Pd2Si2Zr in Cmc2_1, No. 36 / HSE / calculated bandgap: 0.0 eV
ordered TiW0.5Mo0.5Te4 in P-6m2, No. 187, neutral tellurium vacancy (site 1 of 4), 48-atom supercell, referenced to the pure elements / rVV10 / energy of formation: 1.0 eV
L12 GaPu3, (111) surface plane, d_slab = 10.3 Å / GGA-PBEsol (remark: not the ground state) / density of states N(E) averaged over approximately E_F ± 0.2 eV: 3.752 states/eV per atom / spin polarisation near the Fermi level: 73.27 %
As2Se3 in C2/m / HSE / calculated maximum bandgap in the neighbourhood of the Fermi energy: 1.069 eV / calculated E_LUMO − E_HOMO: 1.069 eV [experimental value: As2Se3 (amorphous): optical gap 1.76 eV (Tauc plot)]
Au5FePd6 in Cmmm, No. 65, (010) surface plane, d_slab = 6.0 Å / r²SCAN (remark: doubtful) / density of states N(E) averaged over approximately E_F ± 0.2 eV: 0.523 states/eV per atom
Hf3S3Se2Te in P3m1, neutral Hf vacancy (next to 3 S), 36-atom cell / mBEEF / density of states N(E) averaged over approximately E_F ± 0.4 eV: 0.109 states/eV per atom
ScRu2P2 in I4/mmm, neutral Ar interstitial, 25-atom cell, from the pure elements / GGA-PBEsol / energy of formation: 8.6 eV
Au2CaMg4 in P4_2/mnm, No. 136 / r²SCAN / density of states N(E) averaged over approximately E_F ± 0.4 eV: 0.393 states/eV per atom
AsRu6Ti5 in Immm, No. 71, (001) surface plane, d_slab = 6.4 Å / r2SCAN+D3(BJ) / density of states N(E) averaged over approximately E_F ± 0.2 eV: 0.721 states/eV per atom
Cl4H2O2Rb2Se in Cmc2_1, No. 36, neutral interstitial hydrogen, supercell of 44 atoms / GGA-PBEsol / maximum displacement of a host atom from its unrelaxed position: 0.780 Å
Ge2InKO6 in C2/c, No. 15, sulfur substituting for oxygen (site 2 of 3), substitution level 1/24 / HSE (remark: doubtful: it includes the strain energy of another functional's geometry) / energy of substitution: 3.1 eV
Co3CrTa2 in R-3m, No. 166, iron substituting for cobalt, substitution level 1/12 / HSE / density of states N(E) averaged over approximately E_F ± 0.4 eV: 0.540 states/eV per atom